Computed values

4H-SiC, Cl-N pair (Cl(C)–N(C)), lowest formation energy configuration for each q / r2SCAN (remark: not checked against measurements) / relaxation volume for q = +2, EF at the VBM 11.9 Å^3 / relaxation volume ΔV_rel of the +2 charge state, Fermi energy at the conduction band edge 12.6 Å^3 / strain derivative of the defect formation energy, dE_f/dε, for biaxial tension in the (001) plane, q = +2, EF at the VBM -384 meV/% / strain derivative of the defect formation energy for uniaxial stress along [100] (tensile strain positive), charge state +2, EF at the VBM, minimum over defect orientations -289 meV/% / strain coefficient of the formation energy (tension positive) for uniaxial loading along [100] with free lateral relaxation, most positive over orientations, charge +2, Fermi level at EV -71 meV/%
ferroelectric orthorhombic HfO2, Al-Ti pair (Al(Hf)–Ti(Hf)), lowest formation energy configuration for each q / r2SCAN (remark: not checked against measurements) / relaxation volume for q = -1, EF at the VBM -4.6 Å^3 / relaxation volume ΔV_rel of the -1 charge state, Fermi energy at the conduction band edge -6.4 Å^3 / strain derivative of the defect formation energy, dE_f/dε, for biaxial tension in the (001) plane, q = -1, EF at the VBM 91 meV/% / first derivative of the defect formation energy with respect to tensile strain, [100] uniaxial stress, q = -1, Fermi level pinned at the top of the valence band -25 meV/%
alpha-Al2O3, Hf-Si pair (Hf(Al)–Si(Al)), lowest formation energy configuration for each q / HSE06 (remark: not checked against measurements) / relaxation volume for q = -2, EF at the VBM 26.4 Å^3 / relaxation volume ΔV_rel of the -2 charge state, Fermi energy at the conduction band edge 10.0 Å^3 / strain derivative of the defect formation energy, dE_f/dε, for biaxial tension in the (001) plane, q = -2, EF at the VBM -1062 meV/% / first derivative of the defect formation energy with respect to tensile strain, [100] uniaxial stress, q = -2, Fermi level pinned at the top of the valence band -372 meV/%
α-quartz SiO2, Ga-Mg pair (Ga(Si)–Mg(Si)), lowest formation energy configuration for each q / DD-r²SCAN (remark: not checked against measurements) / defect relaxation volume for q = 0 8.3 Å^3